Compound, Symmetry, Method, Magnetic moment per atom [μB per atom]
Ca3Ni4Ga4 intermetallic, I-43m, DFT-r2SCAN, 0.0
Nb3Bi, Pm-3n, DFT-r2SCAN, 0.0